Simulation summary

Within DFT-PBEsol, a large monolayer-high island on the (100) surface of Rh in Fm$\bar{3}$m, cubic (non-reconstructed, 0 K Wulff shape, step directions considered: [010] and [011]) (remark: the same calculation in r2SCAN+rVV10 missed its lab check) is found to have a ratio of maximum to minimum island width of 1.41, a total length of steps along [010], normalized to the island perimeter of 0.0 % and a total length of steps along [011], normalized to the island perimeter of 100 %.